Calculated properties

Q: What does PBEsol+DMFT give for a (001) film of Pt5Ni4 (about 8 Å thick ({210} on the underlying cubic axes))?
A: The largest persistent d-electron local moment in the paramagnet is 0.555 μB, the largest equal-time local magnetic moment of any d shell is 1.072 μB and the effective mass enhancement is 1.795.

Task: estimate the GFN1-xTB (tight binding) result for ordered Ge0.25Si0.75 [Pm].
Answer: calculated highest occupied to lowest unoccupied eigenvalue gap 0.137 eV

Q: What does DFT (r2SCAN) give for the (11-20) surface of La3N2S [P-3m1] (9.5 Å film)?
A: The vacuum work function is 2.03 eV.

Task: estimate the HISS result for Ba2TlNbO6 [I4/m].
Answer: calculated maximum bandgap in the neighbourhood of the Fermi energy 4.632 eV and calculated highest occupied to lowest unoccupied eigenvalue gap 4.632 eV

Q: What does HISS give for TaNiP(100) [Pnma] (12.1 Å film)?
A: The vacuum work function is 5.17 eV.

Task: estimate the hybrid DFT (HSE06) result for neutral Cu on the Au site (CuAu) (site 1 of 7) in Au13Cu3 [Amm2] (32-atom cell, Au-rich) (remark: doubtful: it includes the strain energy of another functional's geometry).
Answer: E_form -0.07 eV

Q: What does hybrid DFT (HSE06) give for the (11-20) surface of SrMgZn2 [R-3m] (9.2 Å film)?
A: The electronic DOS in a window of about ±0.2 eV centered on the Fermi energy is 0.464 states/eV per atom.

Task: estimate the MACE-MPA-0 (machine-learned potential) result for Zr8Sn [I4/mmm].
Answer: wavenumber of the lowest-lying optical phonon at the Brillouin zone centre (negative if imaginary) 52.86 cm^-1

Q: What does hybrid DFT (HSE06) give for Zr-site Ta (TaZr) (12-fold site) in ordered Zr0.75Ti0.25Rh [P4/mmm] (1 in 12) (remark: doubtful)?
A: The substitutional energy is 0.62 eV.

Q: What does DFT-PBEsol give for Mo2Ru5 [R-3m]?
A: The C33 is 592.8 GPa, the C44 is 134.3 GPa, the VRH Poisson's ratio is 0.290, the aggregate compressional wave velocity V_P is 6.613 km s⁻¹, the transverse sound velocity v_t of the polycrystalline aggregate is 3.597 km s⁻¹ and the elastic Debye temperature θ_D is 496.3 K.

Task: estimate the r²SCAN+SOC result for a neutral Ti-on-Hf antisite (site 1 of 4) in Hf7TiC8 [C2/m] (32-atom cell, from the pure elements) (remark: doubtful: it includes the strain energy of another functional's geometry).
Answer: E_form 0.51 eV

Task: estimate the hybrid DFT (HSE06) result for neutral C on the Al site (CAl) (4-fold site) in GdAl3C3 [P63/mmc] (42-atom cell).
Answer: electronic DOS in a window of about ±0.4 eV centered on the Fermi energy 0.057 states/eV per atom, spin polarisation in the vicinity of the Fermi level 36.89 %, net μ_spin per cell 42.88 μB and maximum local spin moment 7.047 μB